Q: What does DFT-r2SCAN give for cubic KHgF$_3$ in Pm$\bar{3}$m?
A: The electron band mass is 0.38 m₀.

Q: What does DFT-r2SCAN give for monoclinic Fe$_3$Ni$_7$ in C2/m?
A: The occupation n_3d per Fe atom is 6.6, the occupied Fe 3d band center relative to the Fermi level is -3.64 eV, the occupation n_3d per Ni atom is 8.8 and the occupied Ni 3d band center relative to the Fermi level is -2.47 eV.

Q: What does r2SCAN+U give for triclinic Ni$_2$Mn$_3$V(PO$_4$)$_6$ in P1?
A: The n-type DOS effective mass is 1.6 m₀, the effective DOS N$_c$ (T = 300 K) is 5.2e+19 cm⁻³, the CB1–CB2 separation within the CBM spin channel is 0.23 eV, the energy of the opposite-spin conduction band minimum above the CBM is 0.47 eV, the hole eff. mass is 8.6 m₀ and the m$_h$* (DOS) is 7.0 m₀.

Q: What does r2SCAN+U give for monoclinic Li$_3$Fe$_3$CrO$_8$ in C2/m?
A: The 300 K effective density of valence-band states N$_V$ is 9e+19 cm⁻³, the splitting between the top valence band and the next same-spin band is 0.02 eV and the energy offset to the valence-band maximum of the other spin channel is 0.06 eV.

Task: estimate the DFT-r2SCAN result for Pb6(BAs4O16)(AsO4) in P-4.
Answer: occupation n_4s per As atom 0.5, centre of gravity of the occupied As 4s states with respect to the top of the valence band -8.64 eV, occupation n_4p per As atom 1.2, centre of gravity of the occupied As 4p states with respect to the top of the valence band -4.85 eV, occupation n_2p per O atom 4.9 and centre of gravity of the occupied O 2p states with respect to the top of the valence band -2.70 eV

Task: estimate the DFT-r2SCAN result for LiReO4 in P-1.
Answer: convex hull distance ΔE$_{hull}$ 0.0 meV atom⁻¹, cohesion energy 5.41 eV atom⁻¹, ρ$_{calc}$ 4.95 g/cm³ and formation energy with SOC -1.986 eV atom⁻¹
In experiments on it, the density is 4.81 g/cm³. In experiments on LiReO4 (phase not stated), the formation enthalpy is -1060.4 kJ/mol, or -1.8317 eV/atom (298.15 K).

Q: What does DFT-r2SCAN give for Ag4Au5 in I4/mmm?
A: The absorptive part of the interband relative permittivity at 3 eV is 4.5 and the absorptive part of the interband relative permittivity at 5 eV is 4.1.

Q: What does DFT-r2SCAN give for cubic V$_6$FeRu in Pm$\bar{3}$?
A: The largest spin magnetic moment in an atom-centered sphere is 2.01 μB.